Q: What does DFT (r2SCAN) give for the Mn_Si substitutional defect at the (101) twin boundary in C54-type TiSi2 (most stable site, 1 solute per 0.80 nm² of boundary area, axes chosen so a is shortest and c longest)?
A: The r_min(Mn–Si) measured from the solute is 2.48 Å, the r_min(Mn–Ti) measured from the solute is 2.67 Å, the net Bader charge of the Mn solute is 0.15 e, the Hirshfeld magnetic moment of the manganese solute is 3.28 μ_B and the Mn solute Voronoi volume is 13.8 Å³.